r2SCAN+rVV10 run on free-standing (100) slab of tetragonal (P42/nmc) Hf0.5Zr0.5O2 with 8 cation layers, 3 HF adsorbed on each side of the slab per 37 Å² cell, Hf and Zr on alternating planes, indexed to a 3.6 × 3.6 × 5.2 Å bulk cell (remark: not checked against measurements; it may have no barrier to the lower form; only metastable) finished: absolute in-plane polar displacement of the cations with respect to the anions at mid-film = 0.084 angstrom, magnitude of the out-of-plane cation–anion polar displacement at the film center = 0.025 angstrom